## orthorhombic InPSTe2 [Imm2], pressure: 2 GPa
r2SCAN results
atomic volume: 25 A^3/atom

## BaCo2Si [Pmmn]
MACE-MPA-0 (machine-learned potential) results
formation enthalpy: -0.2 eV atom⁻¹

## rhombohedral CdHgSTe [R3m], (0001)-plane biaxial strain: +1%
M08-SO results
theoretical smallest direct gap: 1.599 eV

## Hf2SiGe [Pmmm]
PBEsol results
formation enthalpy: -0.5 eV atom⁻¹

## monoclinic SnBePAs [Cc]
vdW-DF2 results
remark: doubtful
electron band mass: 0.33 mₑ

## trigonal Sn6Pb5Si5 (tin lead silicide) [P3m1]
PBEsol results
DOS within ~0.4 eV of EF: 0.269 states/eV per atom

## orthorhombic AgCu4NiSn2 intermetallic [Pmm2], -2% [010] uniaxial strain
PBEsol results
DOS within ~0.2 eV of EF: 0.340 states/eV per atom
ΔE vs. the undeformed cell: 2.260 meV per atom
σ (uniaxial, tension positive): -2.656 GPa

## Ta5VRhNi [Pmm2]
PET-OMat-S (machine-learned potential) results
atomic volume: 16 A^3/atom

## orthorhombic Ba2Mg4CoPt intermetallic [Amm2], Amm2-type order, 67% pairs of dissimilar atoms
PBEsol results
theoretical E_gap: 0.0 eV

## cubic K2CaPbI6 (potassium calcium lead iodide) [Fm-3m]
MS-B86bl results
theoretical smallest direct gap: 3.378 eV

## orthorhombic BaAg2Pd intermetallic [Cmcm]
r2SCAN results
DOS within ~0.2 eV of EF: 0.354 states/eV per atom

## orthorhombic CrPt intermetallic [Pmma]
PBEsol results
remark: not the ground state; doubtful
atomic volume: 13 A^3/atom

## Lu4Si3GeO14 [R-3m]
r2SCAN results
remark: doubtful: two programs disagree under PBEsol
median optical excitation energy: 11.31 eV

## rhombohedral Ti2Al3Ru3 intermetallic [R-3m]
PBEsol results
formation enthalpy: -0.4 eV atom⁻¹

## tetragonal CuBaSeF [P4/nmm], same cell size and shape as BaCuTeF
PBEsol results
remark: doubtful
static dielectric constant: 24

## hexagonal CeNiCd intermetallic [P-62m]
PBEsol results
atomic volume: 20 A^3/atom

## LiSbS2 [Pnma]
HSE06+D3 results
remark: doubtful: two programs disagree under rev-vdW-DF2
atomic volume: 22 A^3/atom

## VHf2SeS5 [Cm]
TM results
DOS within ~0.2 eV of EF: 0.349 states/eV per atom
spin polarization near EF: 92.29 %
largest single-site spin moment (m_max): 1.170 μ_B

## trigonal Co3CuAl2 intermetallic [P3m1], pressure: 4.5 GPa
PBEsol results
DOS within ~0.2 eV of EF: 0.959 states/eV per atom
spin polarization near EF: -46.89 %
largest single-site spin moment (m_max): 1.314 μ_B

## monoclinic PtHfSe2Te2 [C2/m]
r²SCAN+rVV10 results
remark: doubtful: it includes the strain energy of another functional's geometry
formation enthalpy: -0.8 eV atom⁻¹

## tetragonal Hf2MnRh intermetallic [P4/mmm]
LDA results
remark: without LO-TO splitting
highest phonon wavenumber at q = 0 (without LO–TO splitting): 242 cm^-1

## MgTe [F-43m], +1% biaxial strain in the (110) plane, other dimensions held
PBEsol results
average nearest-neighbor distance ⟨dNN⟩: 2.805 angstrom
shortest bond length from Te to its first coordination sphere: 2.805 angstrom
longest Te bond length in the first coordination shell: 2.810 angstrom

## orthorhombic Ti4PtNiAl6 intermetallic [Imm2], (001)-plane biaxial strain: -0.5%
HSE06 results
theoretical E_gap: 0.0 eV

## hexagonal Au2AgCu2In intermetallic [P-6m2]
r2SCAN results
atomic volume: 16 A^3/atom